alpha-quartz silicon(IV) oxide [P3221], N interstitial, charge 0, spin 1/2, about C1 symmetry, nucleus: O with 2 Si at 1.60 to 1.61 Å, 2.65 Å from the atom with the most spin / DD-PBE0 on HSE06 geometries / isotropic ¹⁷O hyperfine constant A_iso -5.83 MHz / ¹⁷O dipolar hyperfine coupling T (A∥ = a_iso + 2T) -1.53 MHz / ¹⁷O NQCC -5.79 MHz / net unpaired spin inside the atomic Voronoi polyhedron 0.007 electrons